compound, space group, case, functional, result, experiment
Y4IrIn, "F-43m, cubic", "silver-for-iridium substitution (Ag_{Ir}), 1 out of 4", r²SCAN, unit-cell edge length a 13.76 Å; mean distance between the dopant and its 6 nearest neighbours 2.962 Å; volume change per atom 1.563 %, -
Co2B2O5, P-1, -, HSE, unit-cell edge length a 3.186 Å; length of lattice vector b 6.163 Å; c-axis length 9.251 Å, -
Ca5MnSe6, "C2/m, monoclinic", "antimony-for-selenium substitution (Sb_{Se}) (site 2 of 2), 1 out of 18", r²SCAN, unit-cell edge length a 7.207 Å; length of lattice vector b 12.46 Å; c-axis length 7.211 Å; mean distance between the dopant and its 6 nearest neighbours 3.025 Å; volume change per atom 1.214 %, -
Co5Pt2Pd, I4/mmm, "Ni substituting for Co (next to 8 Co and 4 Pt), 1 in 20", r²SCAN, unit-cell edge length a 5.258 Å; c-axis length 7.354 Å; mean distance between the dopant and its 12 nearest neighbours 2.616 Å; volume change per atom -1.087 %, -
LaRu2In2B, "P4/mmm, tetragonal", "carbon-for-boron substitution (C_{B}), 1 out of 4", r²SCAN, unit-cell edge length a 4.284 Å; c-axis length 6.096 Å; mean distance between the dopant and its 4 nearest neighbours 2.070 Å; volume change per atom -0.414 %, -
InGa4Al3Sb8, "Cm, monoclinic", "selenium-for-antimony substitution (Se_{Sb}) (site 2 of 8), 1 out of 24", r²SCAN, unit-cell edge length a 7.602 Å; length of lattice vector b 4.385 Å; c-axis length 28.73 Å; mean distance between the dopant and its 4 nearest neighbours 2.696 Å; volume change per atom -0.001 %, -
HfAgZn, -, "(11-20) film, about 9 Å thick", GGA-PBEsol, unit-cell edge length a 2.881 Å; length of lattice vector b 7.829 Å; average distance from each atom to its closest neighbor 2.708 Å; thickness between the outermost atoms 7.020 Å, -
Y2Co3ZnGe4, P-4m2, -, r²SCAN, unit-cell edge length a 4.058 Å; c-axis length 9.877 Å, -
rock-salt TiC, "Fm-3m, cubic", -, r²SCAN, unit-cell edge length a 4.333 Å; mass density 4.889 g cm⁻³; average distance from each atom to its closest neighbor 2.167 Å; mean nearest-neighbour (NN) distance of carbon for a coordination number of 6 2.167 Å, "a = 4.329 Å (face-centred cubic), density 4.91 g/cm³ (cubic fcc)"
YCu3Ga2, "P63/mmc, hexagonal", -, r²SCAN, unit-cell edge length a 4.096 Å; c-axis length 13.24 Å; mass density 7.232 g cm⁻³; average distance from each atom to its closest neighbor 2.531 Å; minimum atomic pair distance r_min 2.387 Å, -
Sn2Ge3Si3, "Amm2, orthorhombic", -, r²SCAN, unit-cell edge length a 4.112 Å; length of lattice vector b 8.196 Å; c-axis length 11.66 Å, -
YbCo2, "Fd-3m, cubic", "aluminum-for-cobalt substitution (Al_{Co}), 1 out of 16", GGA-PBEsol, unit-cell edge length a 7.030 Å; mean distance between the dopant and its 6 nearest neighbours 2.508 Å; volume change per atom 1.107 %, -
Sr2TeH2, "I4/mmm, tetragonal", -, r²SCAN, unit-cell edge length a 4.170 Å; c-axis length 13.02 Å; mass density 4.470 g cm⁻³; average distance from each atom to its closest neighbor 2.691 Å; minimum atomic pair distance r_min 2.487 Å, -
MoMn2Ga, "P4/mmm, tetragonal", "tungsten-for-molybdenum substitution (W_{Mo}), 25% W substitution", GGA-PBEsol, unit-cell edge length a 2.973 Å; c-axis length 5.646 Å; mean distance between the dopant and its 14 nearest neighbours 2.699 Å; volume change per atom 0.110 %, -
CaMgAuAl, "C2/m, monoclinic", -, r²SCAN, unit-cell edge length a 10.49 Å; length of lattice vector b 4.400 Å; c-axis length 7.647 Å; mass density 5.432 g cm⁻³; average distance from each atom to its closest neighbor 2.748 Å; conventional unit-cell parameter β 92.49 degrees, -
Pt3TeSSe4, "P3m1, trigonal", "chlorine-for-selenium substitution (Cl_{Se}) (site 4 of 4), 1 out of 16", r2SCAN+D3(BJ), unit-cell edge length a 3.752 Å; c-axis length 15.68 Å; mean distance between the dopant and its 3 nearest neighbours 2.556 Å; volume change per atom 0.399 %, -
Si6C, "I-4m2, tetragonal", "germanium-for-silicon substitution (Ge_{Si}) (site 4 of 7), 8.33% Ge substitution", r²SCAN, unit-cell edge length a 3.640 Å; c-axis length 36.00 Å; mean distance between the dopant and its 4 nearest neighbours 2.331 Å; volume change per atom 0.715 %, -
CoPtF6, "P-31c, trigonal", "chromium-for-cobalt substitution (Cr_{Co}), 25% Cr substitution", r²SCAN, unit-cell edge length a 4.886 Å; c-axis length 9.183 Å; mean distance between the dopant and its 6 nearest neighbours 1.914 Å; volume change per atom 0.090 %, -
Ta4NbIr5, P4/mmm, "Sc substituting for Ta (site 2 of 2), 1 in 16", r²SCAN, unit-cell edge length a 2.880 Å; c-axis length 19.15 Å; mean distance between the dopant and its 12 nearest neighbours 2.821 Å; volume change per atom 0.251 %, -
ZrVO4, C2/m, -, HSE, unit-cell edge length a 12.73 Å; length of lattice vector b 3.859 Å; c-axis length 6.665 Å, -
Ga3Al2N2P3, I-4m2, -, HSE, unit-cell edge length a 3.589 Å; c-axis length 24.95 Å, -
Pd3Bi2MnO8, "P-1, triclinic", -, r²SCAN, unit-cell edge length a 5.640 Å; length of lattice vector b 5.920 Å; c-axis length 6.493 Å, -
SrPdAgGe2, "I-4m2, tetragonal", "cobalt-for-palladium substitution (Co_{Pd}), 1 out of 5", r²SCAN, unit-cell edge length a 4.436 Å; c-axis length 10.38 Å; mean distance between the dopant and its 4 nearest neighbours 2.527 Å; volume change per atom -0.673 %, -
Zr6AlAs2, -, "(10-10) film, about 13 Å thick (on the ordered crystal's own axes)", GGA-PBEsol, unit-cell edge length a 3.834 Å; length of lattice vector b 7.319 Å; average distance from each atom to its closest neighbor 2.752 Å; thickness between the outermost atoms 10.95 Å, -
1T-PtS2, -, "calcium-for-platinum substitution (Ca_{Pt}), 1 out of 9", r2SCAN+rVV10, unit-cell edge length a 3.566 Å; c-axis length 5.318 Å; mean distance between the dopant and its 6 nearest neighbours 2.673 Å, -
CdSe, "Fm-3m, cubic", "germanium-for-selenium substitution (Ge_{Se}), 1 out of 16", GGA-PBEsol, unit-cell edge length a 5.642 Å; mean distance between the dopant and its 6 nearest neighbours 2.847 Å; volume change per atom 0.093 %, -
Ga5PSb4, "I-4, tetragonal", -, r²SCAN, unit-cell edge length a 9.465 Å; c-axis length 5.992 Å, -
Ba2Pd4Sn3Bi, "P-4m2, tetragonal", "cadmium-for-tin substitution (Cd_{Sn}) (4-fold site), 1 out of 9", GGA-PBEsol, unit-cell edge length a 4.784 Å; c-axis length 10.60 Å; mean distance between the dopant and its 4 nearest neighbours 2.849 Å; volume change per atom -0.146 %, -
LuAlO3, "Imma, orthorhombic", -, r²SCAN, unit-cell edge length a 5.167 Å; length of lattice vector b 7.413 Å; c-axis length 5.179 Å, -
Fe4PtNi3, P4/mmm, -, r²SCAN, unit-cell edge length a 3.627 Å; c-axis length 7.226 Å, -
MgZr2N3, "Pnma, orthorhombic", "cadmium-for-magnesium substitution (Cd_{Mg}), 1 out of 8", r²SCAN, unit-cell edge length a 6.421 Å; length of lattice vector b 4.542 Å; c-axis length 9.611 Å; mean distance between the dopant and its 6 nearest neighbours 2.374 Å; volume change per atom 0.929 %, -
Ti2Co, "I4/mmm, tetragonal", -, GGA-PBEsol, unit-cell edge length a 2.953 Å; c-axis length 9.454 Å; mass density 6.231 g cm⁻³; average distance from each atom to its closest neighbor 2.555 Å; minimum atomic pair distance r_min 2.555 Å, -